DFT results

With r²SCAN, we obtain for the (001) surface of Fe2CoGa4 (C2/m) an adsorption energy of H by r2SCAN of -0.42 eV, an adsorption energy of NH2 by r2SCAN of -0.80 eV and an adsorption energy of H less that of NH2 by r2SCAN of 0.38 eV.

Calculations on Hf$_{6}$C (hafnium carbide) (P-31m) with r²SCAN yield a shear modulus of 76 GPa and a Young's modulus of 189 GPa.

Calculations on a zinc-blende BePo(110) slab with r²SCAN (remark: on (110), next to Be and Po) yield a barrier to splitting gaseous H2 in r2SCAN of 1.055 eV, an energy of H2's fragments side by side in r2SCAN of 0.97 eV and a transition-state energy for splitting H2 in r2SCAN of 1.05 eV.

With the study of adsorption in HSE06 (starting from r2SCAN's structures), we obtain for the (11-20) face of Ti-Nb-Al compound Ti$_{3}$NbAl$_{2}$ (P-3m1) an adsorption energy of OH by HSE06 of -2.61 eV, an adsorption energy of Cl by HSE06 of -2.85 eV and an adsorption energy of Cl less that of OH by HSE06 of -0.24 eV.

Calculations on NiPtSi (nickel platinum silicide) (Pnma) with r²SCAN yield a density of 12.27 g/cm³, a cohesive energy of 5.55 eV/atom and a states at Fermi level of 0.37 per eV per atom.

Calculations on the $\mathrm{F_{i}}$ defect in GdScO$_{2}$ (gadolinium scandium oxide) (R-3m) with r²SCAN (remark: with one O atom pushed out of its site, with the framework broken) yield a binding energy of one added F atom of 5.97 eV.

With r²SCAN, we obtain for Te$_{3}$SeO$_{8}$ (P-1) an electronic permittivity by r2SCAN of 4.73.

With r²SCAN, we obtain for the La-Ir-Pd compound La$_{6}$Ir$_{3}$Pd (P2$_{1}$/m) a volume of 29.4 Å³ per atom.